Computed values

| compound | space group | case | theory | mean outward displacement of first-shell atoms from the defect site [angstrom] | maximum host-atom displacement Δr_max [angstrom] |
|---|---|---|---|---|---|
| spinel Al2CdSe4 | - | neutral cadmium on the selenium site, 28-atom cell | DFT (PBEsol) | 0.155 | 0.232 |
| Al5As4P | Cm, no. 8 | neutral missing aluminum atom (site 3 of 5), 30-atom cell | DFT (PBE) | -0.171 | 0.178 |
| GeSi3 | R3m, no. 160 | neutral silicon on the germanium site, 28-atom cell | DFT (PBE) | -0.044 | 0.044 |
| HgGeSb2Te5 | P3m1 | neutral Sb vacancy (site 1 of 2), 36-atom cell | rev-vdW-DF2 | -0.127 | 0.503 |